Simulation summary

PBEsol on r2SCAN geometries gives an Rh atom dissolved interstitially in amorphous SiO2 (charge -1, Fermi level at mid-gap, mean over cells' lowest sites) (remark: not checked against measurements; a learned potential made the glass) a dissolution energy relative to bulk Rh of 5.11 eV and a formation energy with μ_Rh set to the energy of an isolated Rh atom of -1.56 eV.
r2SCAN gives Ge at the Al position in 2H-AlN (charge -1) a Ge–N distance to the 3 nearest N neighbors of 2.03 Å, a Ge–N stretching force constant for the 3 nearest N neighbors of 6.8 eV/Å², a 4th shortest Ge–N interatomic distance of 2.70 Å and a bond-stretching force constant k between Ge and its 4th closest N atom of 0.9 eV/Å².
PBEsol gives cubic NTa (r2SCAN structure) (remark: the lattice has imaginary phonons at 295 K in one or more functionals) a ρ₀λ product (constant mean free path approximation) of 4.63 ×10⁻¹⁶ Ω m².
rev-vdW-DF2//r2SCAN+rVV10 gives the reaction Cl* + Si2H6 → H* + SiH2(SiH3)Cl on Cl-capped silicon (100)-(2×1) surface, one Cl on each atom of the dimers (1.18 nm² cell) (remark: r2SCAN+rVV10 missed its lab check on barriers; a lower, reacted state exists) an activation barrier relative to the adsorbed state of 1.45 eV.
RPBE ΔSCF on r2SCAN+rVV10 geometries predicts that a C atom (bonded to 3 H and C; one of 4 alike) of intact adsorbed SiH3(NiPr2) on Mo(110), with half a layer of O in threefold hollows (2×1) (coverage 0.89 per nm²) (remark: its lab check passed, but had no case like this; at best metastable, as a reacted form is lower; the hole is probably overscreened in this small cell) has a C 1s BE (vs. E_F, one-point calibration to experiment) of 284.64 eV.
r2SCAN+rVV10 gives Ba-doped monoclinic ZrO2 (P21/c) with Ba on 3.12% of cation sites and charge-compensating vacancies on 1.56% of O sites (clamped to the polar phase's (001) plane at -1% biaxial strain, in its own lowest orientation, one quasi-random Zr31BaO63 cell) a volume per cation site of 34.61 Å³ and a mean biaxial stress (tension positive) of -4.8 GPa.
ωB97X-D3(BJ) predicts that the TS of the silylation Al(CH3)2Cl(g) + SiHCl3(g) → Al(SiCl3)(CH3)2(g) + HCl(g) (singlet path) has a breaking Al–Cl bond length of 2.43 Å, a breaking-bond Al-Cl MBO of 0.51, a breaking H–Si bond length of 2.06 Å, a breaking-bond H-Si MBO of 0.23, a r_Al–Si (forming bond) of 2.55 Å and a MBO(Al···Si) for the bond being formed of 0.53.
r2SCAN predicts that V(As)-mediated P(As) diffusion in CuAu-I ordered In0.5Ga0.5As (an ordered alloy, path: the lowest for long-range travel within one plane, charge +1) (remark: a rival form or path lies close; not checked against measurements) has an energy barrier to migration with the cell volume changed hydrostatically by -1.5% of 2.549 eV, an energy barrier to migration with the cell volume changed hydrostatically by +1.5% of 2.387 eV, an E_m at -2% biaxial (001) in-plane strain of 2.706 eV, an E_m at +2% biaxial (001) in-plane strain of 2.204 eV, a migration energy at -1% strain under uniaxial stress along [100] of the tetragonal cell, most favorable orientation of 2.584 eV and a migration energy at +1% strain under uniaxial stress along [100] of the tetragonal cell, most favorable orientation of 2.465 eV.
PBEsol + dilute-defect thermodynamics predicts that an Au-on-Al antisite defect in Al2Au in Fm-3m, No. 225 (remark: not checked against measurements) has an effective formation energy at 300 °C in the stoichiometric crystal of 1.35 eV, an apparent defect formation energy at 300 °C, 0.2 at.% excess Al of 2.67 eV and an apparent defect formation energy at 300 °C, 0.2 at.% excess Au of 0.00 eV.
ωB97X-D3(BJ) gives the activated complex in the gas-phase protolytic reaction between TiI4 and HCOOH that yields Ti(HCOO)I3 and HI (singlet path) a modulus of the imaginary frequency ω‡ of 234 cm^-1 and a Hirshfeld charge of the first reactant fragment of 0.05 e.
r2SCAN predicts that wurtzite AlN with 18.8% Be on the cation sublattice compensated by V_N on 6.25% of N sites (stress-free, one quasi-random Al39Be9N45 cell) (remark: the same calculation in r2SCAN+rVV10 missed its lab check) has a thickness coupling coefficient kt² of 6.4 %.
ωB97M-V//ωB97X-D3(BJ) predicts that the gas-phase dissociation Ru(dmpd)2 → Ru(dmpd) + dmpd (dmpd: 2,4-dimethylpentadienyl) (remark: not checked against measurements) has a 0 K bond dissociation energy of 4.73 eV.
ωB97M-V/SMD//B3LYP-D4 with no outer waters predicts that the complexation equilibrium [Cd(H2O)7]²⁺ + H2PO4⁻ ⇌ [Cd(H2PO4)(H2O)5]⁺ + 2 H2O in water (ligand, in any protonation state: phosphate) (remark: this method missed its lab check; the method's mean absolute error on like measurements is 8.1 log units) has a decadic logarithm of the complexation constant at 25 °C of 5.1 and a standard Gibbs energy of reaction (Δ_rG°) at 25 °C of -29.0 kJ/mol.
PBEsol predicts that the band of the antisymmetric C-H stretch of CH3 bonded to N (4 modes per cell) at the reacting site after the step O-H* + O-Hf(NEtMe)3* → (O)2Hf(NEtMe)2* + HNEtMe (earlier: Hf(NEtMe)4 binds at O-H and loses NEtMe as HNEtMe) on amorphous SiO2 with 4.1 OH/nm² (1.5 nm² cell) (remark: one small patch, and a learned potential made the glass; the product may have lower forms) has a mean length of the bonds involved in the stretch of 1.109 Å.
r2SCAN predicts that Cl at the C position paired with a C-on-Si antisite defect in 4H-CSi (4H polytype, charge +1, on the C site with 4 Si at 1.88 to 1.90 Å and the Si site with 4 C at 1.88 to 1.89 Å, atom: Si with 3 C at 1.82 Å and 1 Cl at 2.24 Å, 2.2 Å from the defect) has a ground-state Bader charge of Si of 2.71 e and a change in Si Bader charge relative to the perfect crystal of -0.02 e.
r2SCAN predicts that a free-standing [100] NW (diameter 0.95 nm) of AlRu in Pm-3m, No. 221 (16 atoms per repeat, as Al8Ru8) (remark: magnetic here, unlike the bulk, perhaps spuriously; functionals differ widely on its moments) has a largest atomic moment, m_max of 0.85 μ_B, a min. on-site moment μ_min (negative if antiparallel to μ_max) of -0.02 μ_B and a sum of local magnetic moments per 16-atom cell of 4.08 μ_B.